Computed values

r2SCAN run on Fe3Pt13 (space group Amm2) finished: average volume of iron atoms by Bader partitioning = 10.0 Å^3, average volume of platinum atoms by Bader partitioning = 16.1 Å^3
HSE06 run on Rb(N2)(N3) (space group Pmmn) finished: theoretical direct gap Eg^dir = 4.46 eV, theoretical band gap with SOC = 4.43 eV
r2SCAN+rVV10 shifted to the HSE06 gap run on KCdZnCl5 (space group C2/c) finished: n∞ = 1.73, optical permittivity ε_opt = 2.98, index of refraction at 589 nm = 1.75, birefringence Δn at long wavelengths = 0.026, Δn(589 nm) = 0.029, Abbe value = 38
r2SCAN run on Mg3Ge2 (space group P4_32_12) (remark: elastically unstable) finished: second-order elastic constant C11 = 49.2 GPa, second-order elastic constant C12 = 65.0 GPa, second-order elastic constant C13 = 51.4 GPa, second-order elastic constant C33 = 77.8 GPa, second-order elastic constant C44 = 27.9 GPa, second-order elastic constant C66 = 9.0 GPa